Computed values

* LaPtSi in I4$_1$md, no. 109: r²SCAN+rVV10, from the Fermi surface average Drude plasma frequency 3.04 eV
* K$_2$VMo$_5$S$_6$ in Pm, no. 6: r²SCAN+rVV10, from the Fermi surface average Drude plasma frequency 1.89 eV
* Ca3GeN in Pnma: r²SCAN+rVV10, from the Fermi surface average Drude plasma frequency 2.96 eV
* Ca2Ni(CN2)N in Pmmm: r²SCAN+rVV10, from the Fermi surface average Drude plasma frequency 3.15 eV
* Lu$_2$Ir$_2$Si in Immm, no. 71: r²SCAN+rVV10, from the Fermi surface average Drude plasma frequency 4.85 eV
* Nb$_2$BCl$_2$ in P$\bar{3}$m1, no. 164: r²SCAN+rVV10, from the Fermi surface average Drude plasma frequency 3.97 eV
* FeSi-type RhSn: r²SCAN, from the Fermi surface average Drude plasma frequency 1.88 eV
* Ti$_6$C$_3$O$_4$ in C2/m, no. 12: r²SCAN+rVV10, from the Fermi surface average Drude plasma frequency 4.36 eV